At the r²SCAN level, Rb3Bi2F9 (space group P-3m1) shows a volume per atom of 22.0 Å^3/atom. At the r2SCAN+U level, CsAgMnF7 (space group P21/m) (remark: the magnetic order is undecided) shows a max. atomic moment of 2.46 Bohr magnetons, a saturation magnetization of 0.00 T and a ferromagnetic stabilization energy relative to the lowest competing magnetic order of 0.0 meV per magnetic atom.